Computed values

[DD-r²SCAN] monoclinic HfO2 in P2_1/c, No. 14, Sr_Hf, net spin 1 μB at charge +1 and 0 μB at charge 0, in a metastable form at charge 0 (remark: from an extrapolated curve; such values missed their lab check): E_rel (q = +1, from the q = 0 geometry) = 1.27 eV, Huang–Rhys factor in charge state +1, starting from the geometry of charge state 0 = 36
[HISS] 4H-SiC in P63mc, vacancy of Si, on the quasi-cubic site of Si, net spin 2 μB at charge -2 and 1 μB at charge -3 (remark: such values missed their lab check): E_rel (q = -2, from the q = -3 geometry) = 0.43 eV, Huang–Rhys factor in charge state -2, starting from the geometry of charge state -3 = 5.7, accepting-mode phonon energy ħΩ for charge state -2, along the -2/-3 configuration coordinate = 69 meV, E_rel (q = -3, from the q = -2 geometry) = 0.44 eV, Huang–Rhys factor in charge state -3, starting from the geometry of charge state -2 = 5.6, accepting-mode phonon energy ħΩ for charge state -3, along the -2/-3 configuration coordinate = 72 meV
[HSE] c-Si, Te_Si, net spin 1 μB at charge +1 and 0 μB at charge 0 (remark: such values missed their lab check): E_rel (q = +1, from the q = 0 geometry) = 0.02 eV, Huang–Rhys factor in charge state +1, starting from the geometry of charge state 0 = 0.42, accepting-mode phonon energy ħΩ for charge state +1, along the +1/0 configuration coordinate = 37 meV, E_rel (q = 0, from the q = +1 geometry) = 0.01 eV, Huang–Rhys factor in charge state 0, starting from the geometry of charge state +1 = 0.41, accepting-mode phonon energy ħΩ for charge state 0, along the +1/0 configuration coordinate = 35 meV
[DD-r²SCAN] quartz (SiO2) in P3_221, No. 154, Pt_Si, net spin 1 μB at charge +1 and 2 μB at charge 0 (remark: the spin is unsure; such values missed their lab check): E_rel (q = +1, from the q = 0 geometry) = 1.15 eV, Huang–Rhys factor in charge state +1, starting from the geometry of charge state 0 = 41, accepting-mode phonon energy ħΩ for charge state +1, along the +1/0 configuration coordinate = 21 meV, E_rel (q = 0, from the q = +1 geometry) = 1.48 eV, Huang–Rhys factor in charge state 0, starting from the geometry of charge state +1 = 43, accepting-mode phonon energy ħΩ for charge state 0, along the +1/0 configuration coordinate = 28 meV
[HSE] wurtzite GaN in P6_3mc, No. 186, Sb_Ga, net spin 0 μB at charge +2 and 1 μB at charge +1 (remark: from an extrapolated curve; such values missed their lab check): E_rel (q = +1, from the q = +2 geometry) = 0.57 eV, Huang–Rhys factor in charge state +1, starting from the geometry of charge state +2 = 12
[HSE] beta-Si3N4 in P63/m, N on Si's site, net spin 0 μB at charge -1 and 1 μB at charge -2 (remark: such values missed their lab check): E_rel (q = -1, from the q = -2 geometry) = 1.12 eV, Huang–Rhys factor in charge state -1, starting from the geometry of charge state -2 = 14, accepting-mode phonon energy ħΩ for charge state -1, along the -1/-2 configuration coordinate = 74 meV, E_rel (q = -2, from the q = -1 geometry) = 1.05 eV, Huang–Rhys factor in charge state -2, starting from the geometry of charge state -1 = 13, accepting-mode phonon energy ħΩ for charge state -2, along the -1/-2 configuration coordinate = 74 meV
[HISS] sapphire (Al2O3), Ir_Al, net spin 2 μB at charge -2 and 1 μB at charge -3 (remark: one charge is never the lowest (negative U); the spin is unsure; a lower electronic state was found; such values missed their lab check): E_rel (q = -2, from the q = -3 geometry) = 2.65 eV, E_rel (q = -3, from the q = -2 geometry) = 3.02 eV
[HSE] InGaZnO4 in P2/m, Li on Zn's site next to a vacancy of O, with its cations ordered, on the O site with 3 In + 1 Zn neighbours at a mean 2.12 Å, net spin 0 μB at charge +1 and 1 μB at charge 0, in a metastable form at charge +1 (remark: one charge is never the lowest (negative U); from an extrapolated curve; such values missed their lab check): E_rel (q = 0, from the q = +1 geometry) = 0.85 eV, Huang–Rhys factor in charge state 0, starting from the geometry of charge state +1 = 34
[r²SCAN] zinc-blende SiGe in F-43m, No. 216, H_i-Sb_Si pair, an ordered alloy, net spin 0 μB at charge +2 and 1 μB at charge +1, in a metastable form at charge +1 (remark: one charge is never the lowest (negative U); the pair isn't bound at some charges; such values missed their lab check): E_rel (q = +2, from the q = +1 geometry) = 0.06 eV, Huang–Rhys factor in charge state +2, starting from the geometry of charge state +1 = 2.9, accepting-mode phonon energy ħΩ for charge state +2, along the +2/+1 configuration coordinate = 21 meV, E_rel (q = +1, from the q = +2 geometry) = 0.06 eV, Huang–Rhys factor in charge state +1, starting from the geometry of charge state +2 = 2.8, accepting-mode phonon energy ħΩ for charge state +1, along the +2/+1 configuration coordinate = 20 meV
[r²SCAN] β-Ga2O3, N_O, on the O site with 3 Ga neighbours at a mean 1.87 Å, net spin 0 μB at charge +1 and 1 μB at charge 0 (remark: a lower electronic state was found; from an extrapolated curve; such values missed their lab check): E_rel (q = 0, from the q = +1 geometry) = 3.65 eV, Huang–Rhys factor in charge state 0, starting from the geometry of charge state +1 = 100
[r²SCAN] MgO in Fm-3m, S on O's site, net spin 0 μB at charge +4 and 1 μB at charge +3 (remark: one charge is never the lowest (negative U); the spin is unsure; an unsure charge correction; one charge would lose its carrier to a band; from an extrapolated curve; such values missed their lab check): E_rel (q = +4, from the q = +3 geometry) = 3.19 eV
[r²SCAN] zircon-type HfSiO4, H_i, net spin 1 μB at charge 0 and 0 μB at charge -1 (remark: one charge is never the lowest (negative U); such values missed their lab check): E_rel (q = 0, from the q = -1 geometry) = 1.79 eV, E_rel (q = -1, from the q = 0 geometry) = 2.40 eV
[HISS] cubic GaP, W_Ga, net spin 1 μB at charge 0 and 0 μB at charge -1 (remark: such values missed their lab check): E_rel (q = 0, from the q = -1 geometry) = 0.09 eV, Huang–Rhys factor in charge state 0, starting from the geometry of charge state -1 = 3.1, accepting-mode phonon energy ħΩ for charge state 0, along the 0/-1 configuration coordinate = 25 meV, E_rel (q = -1, from the q = 0 geometry) = 0.09 eV, Huang–Rhys factor in charge state -1, starting from the geometry of charge state 0 = 3.1, accepting-mode phonon energy ħΩ for charge state -1, along the 0/-1 configuration coordinate = 25 meV
[r²SCAN] HfZrO4 in Pc, No. 7, V_Zr, net spin 0 μB at charge 0 and 1 μB at charge -1 (remark: the same atoms are lower as another defect; a lower electronic state was found; from an extrapolated curve; such values missed their lab check): E_rel (q = -1, from the q = 0 geometry) = 3.99 eV
[r²SCAN] wurtzite AlN, Si_N, net spin 2 μB at charge +1 and 1 μB at charge 0 (remark: such values missed their lab check): E_rel (q = +1, from the q = 0 geometry) = 0.70 eV, Huang–Rhys factor in charge state +1, starting from the geometry of charge state 0 = 15, accepting-mode phonon energy ħΩ for charge state +1, along the +1/0 configuration coordinate = 37 meV, E_rel (q = 0, from the q = +1 geometry) = 0.78 eV, Huang–Rhys factor in charge state 0, starting from the geometry of charge state +1 = 15, accepting-mode phonon energy ħΩ for charge state 0, along the +1/0 configuration coordinate = 42 meV
[DD-r²SCAN] bixbyite In2O3 in Ia-3, Cr on In's site, on the In site with 6 O neighbours at a mean 2.19 Å, net spin 2 μB at charge +1 and 3 μB at charge 0, in a metastable form at charge 0 (remark: such values missed their lab check): E_rel (q = +1, from the q = 0 geometry) = 1.05 eV, Huang–Rhys factor in charge state +1, starting from the geometry of charge state 0 = 21, accepting-mode phonon energy ħΩ for charge state +1, along the +1/0 configuration coordinate = 47 meV, E_rel (q = 0, from the q = +1 geometry) = 1.18 eV, Huang–Rhys factor in charge state 0, starting from the geometry of charge state +1 = 25, accepting-mode phonon energy ħΩ for charge state 0, along the +1/0 configuration coordinate = 45 meV